Simulation summary

formula; method; remark; result
tetragonal SnO2(100)/orthorhombic Ca2SnO4(101) stack, fit 2; r²SCAN+rVV10; -; "work of separation W_sep 1.39 J m⁻²; shortest interfacial contact distance 2.06 Å; interfacial dipole 2.14 eV"
cubic Au(111)/tetragonal HfO2(001) stack; r²SCAN+rVV10; this method failed a lab check: work of separation; work of separation W_sep 0.679 J m⁻²
trigonal Ac2O3(0001)/rhombohedral Al2O3(0001) stack; r²SCAN+rVV10; -; "work of separation W_sep 2.18 J m⁻²; shortest interfacial contact distance 1.76 Å; interfacial dipole -0.737 eV"
trigonal NiTe2(0001)/hexagonal Ru(10-10) stack; r²SCAN+rVV10; -; "work of separation W_sep 2.63 J m⁻²; shortest interfacial contact distance 2.51 Å; CPD -0.188 eV"
cubic Li(100)/cubic ScS(100) stack, fit 2; r²SCAN+rVV10; -; "work of separation W_sep 0.809 J m⁻²; shortest interfacial contact distance 2.27 Å; CPD 0.241 eV"
cubic PtAl(111)/cubic Co2FeAl(111) stack; r²SCAN+rVV10; -; "work of separation W_sep 5.01 J m⁻²; shortest interfacial contact distance 2.47 Å; CPD 0.577 eV"
Fd-3m SrPd2(111) on Fm-3m Al(111); r²SCAN+rVV10; -; "work of separation W_sep 2.25 J m⁻²; shortest interfacial contact distance 2.49 Å; CPD -1.26 eV"
cubic TbMg(110)/tetragonal RuO2(100) stack; r²SCAN+rVV10; -; "work of separation W_sep 6.56 J m⁻²; shortest interfacial contact distance 1.94 Å; CPD -2.14 eV"